Computed values

Compound	Case	Functional	Remark	Result
beryllium–silicon neutral-atom pair in isolation	spin treatment: unrestricted, state: lowest found	scalar-relativistic Hartree-Fock	unlike r2SCAN's	N$_{α}$ − N$_{β}$ at R = 0.6 Å 2; N$_{α}$ − N$_{β}$ at R = 1.1 Å 2; N$_{α}$ − N$_{β}$ at R = 1.5 Å 4; N$_{α}$ − N$_{β}$ at R = 1.6 Å 4
compacted amorphous SiO$_{2}$	one Xe atom, most stable site in a single supercell, center 2.41 Å from the nearest unperturbed host atom, shortest guest–host distance d(Xe–O) = 2.92 Å	rev-vdW-DF2 on r2SCAN+rVV10 geometries	not checked against measurements; the glass is a bond-switching model	E$_{sol}$ (vs. free gas, < 0 if bound) 1.26 eV